Computed values

* hydroxylated low-cristobalite SiO₂(101) with 4.9 non-geminal silanols per nm², after 4.9 HF per nm² have adsorbed, cell area 1.63 nm²: r2SCAN+rVV10 mean Bader charge before modification of surface Si bonded to 1 F of the added atoms 3.35 e, mean atoms-in-molecules (AIM) Bader charge after the modification for surface Si having 1 added F in its coordination shell 3.37 e, average backbond length to O before the modification for surface Si bound to 1 of the added F (intact backbonds only) 1.618 Å, avg. Si-O back bond length, modified surface, intact bonds, surface Si with 1 added F 1.609 Å
* initially bare GaAs(110), after adsorbing 0.7 HF per nm², 1.35 nm² cell: r2SCAN+rVV10 mean Bader charge before modification of surface As bonded to 1 H of the added atoms -0.63 e, mean atoms-in-molecules (AIM) Bader charge after the modification for surface As having 1 added H in its coordination shell -0.30 e, average backbond length to Ga before the modification for surface As bound to 1 of the added H (intact backbonds only) 2.435 Å, avg. As-Ga back bond length, modified surface, intact bonds, surface As with 1 added H 2.477 Å
* H-covered Ru(0001) at a coverage of 4.0 H atoms/nm², starting from the clean surface, cell area 0.76 nm²: r2SCAN+rVV10 mean Bader charge before modification of surface Ru bonded to 1 H of the added atoms -0.06 e, mean atoms-in-molecules (AIM) Bader charge after the modification for surface Ru having 1 added H in its coordination shell 0.03 e, average backbond length to Ru before the modification for surface Ru bound to 1 of the added H (intact backbonds only) 2.656 Å, average length of the unbroken Ru–Ru back bonds after surface modification, for surface Ru atoms with 1 added H attached 2.662 Å
* initially bare AlN(10-10), after replacing 3.2 N per nm² by 3 F each, 0.93 nm² cell: r2SCAN+rVV10 mean Bader charge before modification of surface Al bonded to 1 F of the added atoms 2.47 e, mean atoms-in-molecules (AIM) Bader charge after the modification for surface Al having 1 added F in its coordination shell 2.53 e, average backbond length to N before the modification for surface Al bound to 1 of the added F (intact backbonds only) 1.861 Å, avg. Al-N back bond length, modified surface, intact bonds, surface Al with 1 added F 1.891 Å
* HF/anatase-TiO₂(101) (coverage 7.8 nm⁻², clean starting surface), cell area 1.16 nm²: r2SCAN+rVV10 (remark: a rebuilt layer, which a real surface needn't reach) mean Bader charge before modification of surface Ti bonded to 1 F of the added atoms 2.31 e, mean atoms-in-molecules (AIM) Bader charge after the modification for surface Ti having 1 added F in its coordination shell 2.40 e, average backbond length to O before the modification for surface Ti bound to 1 of the added F (intact backbonds only) 1.956 Å, avg. Ti-O back bond length, modified surface, intact bonds, surface Ti with 1 added F 1.950 Å
* α-MoO₃(010) following HF adsorption on the bare surface to θ = 10.8 nm⁻², cell area 1.29 nm²: r2SCAN+rVV10 (remark: a rebuilt layer, which a real surface needn't reach; the slab may be too thin) mean Bader charge before modification of surface Mo bonded to 1 F of the added atoms 2.80 e, mean atoms-in-molecules (AIM) Bader charge after the modification for surface Mo having 1 added F in its coordination shell 2.90 e, average backbond length to O before the modification for surface Mo bound to 1 of the added F (intact backbonds only) 1.876 Å, avg. Mo-O back bond length, modified surface, intact bonds, surface Mo with 1 added F 1.847 Å
* rearranged form of bare β-Si3N4(0001), after replacing 2 N by 3 O at 2.0 places per nm², cell area 1.50 nm²: r2SCAN+rVV10 (remark: a rebuilt layer, which a real surface needn't reach) mean Bader charge before modification of surface Si bonded to 1 O of the added atoms 3.16 e, mean atoms-in-molecules (AIM) Bader charge after the modification for surface Si having 1 added O in its coordination shell 3.21 e, average backbond length to N before the modification for surface Si bound to 1 of the added O (intact backbonds only) 1.752 Å, avg. Si-N back bond length, modified surface, intact bonds, surface Si with 1 added O 1.738 Å
* initially bare Si0.5Ge0.5(100), with buckled dimers (p(2×2)), after adsorbing 3.3 F per nm², cell area 1.23 nm²: r2SCAN+rVV10 (remark: one random arrangement of the alloy) mean Bader charge before modification of surface Si bonded to 1 F of the added atoms 0.03 e, mean atoms-in-molecules (AIM) Bader charge after the modification for surface Si having 1 added F in its coordination shell 0.99 e, initial average length of the back bonds to germanium and silicon left intact by the modification, for surface silicon that binds 1 of the introduced fluorine atoms 2.382 Å, avg. length of intact Si–Ge/Si–Si back bonds, after modification, surface Si with 1 added F 2.421 Å
* initially bare MgO(100), after replacing 0.7 O per nm² by 2 F each, cell area 1.41 nm²: r2SCAN+rVV10 mean Bader charge before modification of surface Mg bonded to 1 F of the added atoms 1.74 e, mean atoms-in-molecules (AIM) Bader charge after the modification for surface Mg having 1 added F in its coordination shell 1.75 e, average backbond length to O before the modification for surface Mg bound to 1 of the added F (intact backbonds only) 2.097 Å, avg. Mg-O back bond length, modified surface, intact bonds, surface Mg with 1 added F 2.067 Å
* initially bare RuAl(110), after adsorbing 4.0 O per nm², 1.00 nm² cell: r2SCAN+rVV10 (remark: r2SCAN+rVV10's magnetism here may be an artefact; this coverage is unstable against its neighbours, or a lower structure was missed) mean Bader charge before modification of surface Ru bonded to 1 O of the added atoms -1.83 e, mean atoms-in-molecules (AIM) Bader charge after the modification for surface Ru having 1 added O in its coordination shell -1.44 e, average backbond length to Al before the modification for surface Ru bound to 1 of the added O (intact backbonds only) 2.577 Å, avg. Ru-Al back bond length, modified surface, intact bonds, surface Ru with 1 added O 2.585 Å
* fluorinated (0001) face of wurtzite-phase ZnO carrying 5.6 bridging fluorine atoms per square nanometer, after adsorbing 3.7 molecules of HF per square nanometer, cell area 1.08 nm²: r2SCAN+rVV10 (remark: a rebuilt layer, which a real surface needn't reach; the polar slab has an unscreened field) ⟨q_Bader⟩ before modification, lifted surface O bonded to 1 added H -1.28 e, average Bader charge after modification on lifted surface O bonded to 1 added H -1.23 e, avg. O–Zn backbond length, pre-modification (only bonds left intact, raised surface O with 1 added H attached) 1.969 Å, average length of the intact O–Zn back bonds after surface modification (lifted surface O bonded to 1 added H) 2.052 Å
* restructured clean m-HfO₂(001) after adsorption of 5.7 HBr molecules per nm², cell area 1.05 nm²: r2SCAN+rVV10 (remark: a rebuilt layer, which a real surface needn't reach) mean Bader charge before modification of surface Hf bonded to 1 Br of the added atoms 2.65 e, mean atoms-in-molecules (AIM) Bader charge after the modification for surface Hf having 1 added Br in its coordination shell 2.69 e, average backbond length to O before the modification for surface Hf bound to 1 of the added Br (intact backbonds only) 2.080 Å, avg. Hf-O back bond length, modified surface, intact bonds, surface Hf with 1 added Br 2.119 Å